interstitial F in amorphous InGaZnO4 of low density (5.24 g/cm³), at a site where it rests at charge -1 as a fluoride ion, with F bonded to Zn at 1.96 Å, Zn at 1.98 Å, Fermi level at the conduction band minimum, against ½F2 by DD-PBE0 (remark: a learned potential made the glass; not checked against measurements; one site in one model) → formation energy (charge -1) -4.14 eV